Computed values

[ωB97X-D3(BJ)] the gas-phase protolysis RhH(CO)4 + CH3CH2OH → Rh(CH3CH2O)(CO)4 + H2: Rh–H interatomic distance for the bond that reacts in the first reactant = 1.58 Å, Mayer bond order of the first reactant's reacting rhodium–hydrogen bond = 0.78, q(Rh) (Hirshfeld, reactant 1) = 0.16 e, reacting H-O bond distance in reactant 2 = 0.96 Å, H–O Mayer bond order in the second reactant (reacting bond) = 0.98
[ωB97X-D3(BJ)] transition state of the ligand-exchange reaction RhH(CO)₄ + SiH₃N(CH₃)₂ → Rh(N(CH₃)₂)(CO)₄ + SiH₄ in the gas phase, singlet-state reaction: breaking Rh–H bond length = 3.45 Å, Mayer bond index of the breaking Rh···H bond = 0.00, breaking Si–N bond length = 2.72 Å, Mayer bond index of the breaking Si···N bond = 0.10, bond-forming Rh···N distance = 2.21 Å, MBO of the forming Rh–N bond = 0.50